{"formula": "AgBP2S6", "case": "sheet, -1.5% biaxial strain in its plane", "xc": "PBEsol", "hole mass (harmonic mean over directions) [m_e]": 0.872}
{"formula": "Ga3AsSb2", "sg": "Imm2", "xc": "r2SCAN", "longest distance from Ga to its first shell of neighbours [Å]": 2.655}
{"formula": "K2BiNbS6", "sg": "P4/m", "case": "at 6 GPa", "xc": "PBEsol", "remark": "doubtful", "density of states within about 0.2 eV of the Fermi level [states/eV per atom]": 0.125}
{"formula": "ordered WSe0.5Te1.5", "sg": "P-3m1", "xc": "rev-vdW-DF2", "remark": "doubtful", "mean electron effective mass [electron masses]": 0.54}